CdCu2GeSeTe3 [Cm, #8] by r²SCAN => volume 27.2 Å³ per atom
ZnTi2N MAX phase, substitutional Au impurity at the Ti site (Au_Ti), doped with 25% gold by PBEsol+SOC => density of states within about 0.4 eV of the Fermi level 0.386 states/eV per atom
Ni3ZnO7 [R-3], S substituting for O (next to 3 Ni), 1 in 28 by RS-DDH => computed widest gap near the Fermi level 2.061 eV, computed gap between filled and empty levels 2.061 eV
La2AgCu, (110) film, about 8 Å thick, with Au for the outermost Ag by BLYP => work function 2.71 eV
CuCa3N2S [P4/mmm, #123] by r²SCAN => density of states within about 0.4 eV of the Fermi level 0.296 states/eV per atom, spin polarisation near the Fermi level -73.03 %, largest spin moment on one atom 0.314 μB
PbMn2O6 [P-31m], (11-20) surface, 9.8 Å film by HSE12s (remark: not the ground state; doubtful: this k-mesh is coarse for a metal) => work function 7.85 eV
Rh5NiMnTa [Pmmm, #47] by BEEF-vdW => magnetic moment 0.44 μB per atom
SrCaU2O8 [P2/m], neutral O vacancy (site 3 of 4), 24-atom cell, from the pure elements by HSE (remark: doubtful: it includes the strain energy of another functional's geometry) => formation energy 1.78 eV
Al4InN2P3 [R3m, #160] by GGA-PBEsol => shear modulus (Hill average) 45.21 GPa, Young's modulus (Hill average) 118.3 GPa, elastic constant C11 163.8 GPa, elastic constant C12 71.54 GPa, elastic constant C13 59.24 GPa, elastic constant C33 221.9 GPa
Al2PAs [I-42d, #122] by HSE => formation energy -0.68 eV per atom
Pt3Nb2 [Immm, #71], (0 0 1) surface plane, 14.2 Å thick by PET-MAD-S 1.6 (machine-learned potential) => surface energy 2.34 J/m²
ScIrCoB2 [I-4m2], neutral Ir vacancy, 25-atom cell by HSE12s (remark: doubtful: the average over energy may be far from the value at the Fermi level itself, and can even change the other way) => density of states within about 0.4 eV of the Fermi level 0.327 states/eV per atom
Ba3Co4Ge4 [I-43m], neutral Co-on-Ge antisite, 33-atom cell by r²SCAN (remark: doubtful) => mean outward shift of the defect site's first shell of neighbours -0.023 Å, largest shift of a host atom 0.228 Å
Au2MnMg [P4/mmm, #123], (1 1 0) surface plane, 9.1 Å thick by mBEEF (remark: doubtful: it includes the strain energy of another functional's geometry) => surface energy 0.99 J/m²
ZnNiY2 [P4/mmm, #123] by r²SCAN => lattice constant a 3.454 Å, lattice constant c 6.975 Å, density 6.024 g/cm³, mean distance to the nearest neighbour 2.973 Å, shortest distance between two atoms 2.945 Å
Ta2W3TiC6 [P4mm], Sn substituting for Ta (site 2 of 2), 1 in 8 by SOGGA (remark: doubtful: it includes the strain energy of another functional's geometry) => substitution energy 5.44 eV
monoclinic zirconium oxide [P2_1/c, #14], substitutional Bi impurity at the Zr site (Bi_Zr), substituted fraction x = 1/16 by LDA (remark: doubtful: it includes the strain energy of another functional's geometry) => substitution energy 8.97 eV
Zn3Hg2S3Te2 [Cm, #8] by PET-OMat-S (machine-learned potential) => formation energy -0.42 eV per atom
AlIn3N3P [P3m1, #156], (11-20) surface plane, 7.1 Å thick by HSE => electron affinity 4.13 eV
Sc4SnC2Se [P-6m2] by PET-MAD-S 1.6 (machine-learned potential) => lowest optical phonon at the zone centre (negative if imaginary) 53.99 cm⁻¹
Al5Co6Ge [Cmmm, #65] by GGA-PBEsol => density of states within about 0.4 eV of the Fermi level 0.550 states/eV per atom, spin polarisation near the Fermi level 18.52 %, shear modulus (Hill average) 82.51 GPa, Young's modulus (Hill average) 216.8 GPa, largest spin moment on one atom 0.267 μB, Poisson's ratio (Hill average) 0.314
nordenskiöldine (CaB2SnO6), neutral Ca vacancy (V_Ca), pure-element reservoirs, 40-atom supercell by LDA (remark: doubtful: it includes the strain energy of another functional's geometry) => formation energy 12.02 eV
Ni2Hf2Si3 [P2_1/m, #11], substitutional As impurity at the Si site (As_Si) (3-fold site), substituted fraction x = 1/12 by r²SCAN => lattice constant a 3.826 Å, lattice constant b 6.401 Å, lattice constant c 8.465 Å, mean distance from the doped site to its 3 nearest neighbours 2.404 Å, change in volume per atom 0.747 %
Pb3SSe2 [P2_1/m, #11], (1 0 0) surface plane, 14.8 Å thick by HSEsol => ionization energy 5.13 eV
Al2In4As5Sb [P3m1, #156], neutral Sb interstitial (Sb_i), pure-element reservoirs, 36-atom supercell by GGA-PBEsol (remark: doubtful: the cell, or its vacuum, may be too small for this result) => formation energy 2.14 eV
Ag6Al [C2/m] by mBEEF => density of states within about 0.2 eV of the Fermi level 0.271 states/eV per atom
KInS [Cmcm], (001) surface, 6.0 Å film by r2SCAN+rVV10 => electron affinity 2.27 eV
FeZn2Al4Ga2 [Amm2] by PET-OMat-S (machine-learned potential) => shear modulus (Hill average) 20.99 GPa, Young's modulus (Hill average) 57.83 GPa, highest zone-centre vibration of the computed cell 297.6 cm⁻¹, Poisson's ratio (Hill average) 0.378, longitudinal speed of sound in a polycrystal 4.542 km/s, transverse speed of sound in a polycrystal 2.013 km/s
Fe4Ir2GaGe [P-4m2] by r²SCAN => density of states within about 0.4 eV of the Fermi level 0.500 states/eV per atom, spin polarisation near the Fermi level -30.05 %, largest spin moment on one atom 2.945 μB
Pt2Rh [I4_1/amd, #141], (0 0 1) surface plane, 11.6 Å thick by r2SCAN+SOC => density of states within about 0.2 eV of the Fermi level 1.682 states/eV per atom
MgLa2 [Cmcm], (001) surface, 8.6 Å film by PBEsol+D3(BJ) (remark: doubtful: it includes the strain energy of another functional's geometry) => surface energy 1.13 J/m²
KBaSb [F-43m] by r²SCAN (remark: doubtful) => hole mass (harmonic mean over directions) 1.188 m_e